First-principles data

formula & symmetry & functional & assured density-of-states mass of the electrons in HSE06 [mₑ] & least vertical distance from the electrons' band to the next, near its edge, in HSE06, up to 5 eV [eV] & mean electron mass within the layers in HSE06 [mₑ] \\
\hline
rhombohedral Bi2Sb2Te3Se3 & No. 160 & hybrid DFT (HSE06) & 0.43 & 0.10 & 0.15 \\